[r2SCAN] MgHf2In3 [Cmmm]: volume = 21 Å³ per atom
[r2SCAN] Ag6InGa [P4/mmm]: volume = 18 Å³ per atom
[r2SCAN+U] RbFeCrF6 [C2]: volume = 17 Å³ per atom
[r2SCAN] Cu2MnSnSe3S [Cm]: volume = 23 Å³ per atom
[r2SCAN] Ni2Pd6Au3 [P-1]: volume = 15 Å³ per atom
[r2SCAN+rVV10] Pr2OCl3 [C2/m]: volume = 24 Å³ per atom
[r2SCAN] SrCo2Al9 [I4_1/amd]: volume = 16 Å³ per atom
[r2SCAN] CaIn(BO3)2 [R-3]: volume = 12 Å³ per atom